crystal & space group & case & theory & remark & net spin on all the La atoms [electrons] & net spin on all the N atoms [electrons] & net spin on all the O atoms [electrons] & net spin on all the Si atoms [electrons] \\
\hline
hexagonal La2O3 & P-3m1 & N on O's site next to Si on La's site, charge +1, spin 1/2, on the O site with 6 La at a mean 2.73 Å, about Cs symmetry & HSE06 & this charge is never the stable one & 0.05 & 0.89 & 0.06 & 0.00 \\